Calculated properties

| Compound | Symmetry | System | Functional | Electron effective mass m* [m₀] |
|---|---|---|---|---|
| Mg3Al2N4 | C2/c, #15 | -1.2% [100] uniaxial strain | LDA | 0.28 |